Computed values

1. hexagonal MoReS4 (P-6m2, hexagonal): LAK density of states within about 0.2 eV of the Fermi level 0.334 states/eV per atom, spin polarisation near the Fermi level 96.99 %, largest spin moment on one atom 1.023 μB
2. monoclinic Mg2TiSiO6 (Cm, monoclinic), on the lattice of Mg2SiGeO6: DFT (PBEsol) (remark: doubtful) mean electron effective mass 1.73 electron masses
3. rhombohedral Tl6TeO6 (R-3, rhombohedral), +2.25% uniaxial strain along [1-100]: DFT (PBE) volume 23.6 Å³ per atom
4. orthorhombic ordered Sc0.5In0.5N (Cmmm, orthorhombic): rev-vdW-DF2 calculated band gap 0.92 eV
5. orthorhombic ordered Si0.5Ge0.5 (Imm2, orthorhombic): B3LYP calculated band gap 1.74 eV [experiment: Si0.5Ge0.5 (alloy, amorphous): optical gap 1.45 eV (film, hydrogenated a-Si,Ge:H, about 50 at.% Ge, glow discharge, Tauc plot)]
6. orthorhombic Li4ZrS3O (Cmc21, orthorhombic): SevenNet-l3i5 (machine-learned potential) bulk modulus 40 GPa
7. rhombohedral ordered AlAs0.5Sb0.5 (R3m, rhombohedral), +1.6% biaxial strain in the (10-10) plane: DFT (PBEsol) volume 26.6 Å³ per atom
8. Pb2SSe (R-3m), +3% shear strain between [1-100] and [0001]: DFT (PBE) energy relative to the unstrained cell 3.428 meV/atom, shear stress 1.293 GPa
9. orthorhombic MgCdZn2Se4 (Amm2, orthorhombic): SevenNet-l3i5 (machine-learned potential) bulk modulus 45 GPa
10. tetragonal RbZr2PCl6 (P4/mmm, tetragonal): DFT (PBEsol) formation energy -1.08 eV per atom
11. monoclinic CsSrCl3 (Cm, monoclinic), +1.5% uniaxial strain along [100]: DFT (PBEsol) (remark: doubtful) hole mass (harmonic mean over directions) 2.546 m_e
12. monoclinic In5P2AsBi2 (Cm, monoclinic): PET-OMAD-S (machine-learned potential) volume 30.3 Å³ per atom